Calculated properties

crystal, case, method, IAO-derived charge on the bismuth atom [e], intrinsic atomic orbital charge on the ammonia ligand [e], IAO charge per coordinated H2O (avg.) [e], intrinsic atomic orbital (IAO) charge of the hydroxo ligand [e], IAO partial charge of the most positively charged hydrogen atom [e]
[Bi(NH₃)(OH)(H₂O)₅]2+ (solvent: water), "distorted pentagonal bipyramidal, singlet", ωB97M-V/SMD//B3LYP-D4 with no outer waters, 1.75, 0.26, 0.11, -0.54, 0.432